- (010)-oriented Ba3Sb2 surface (Fddd): r2SCAN surface energy 0.28 J/m2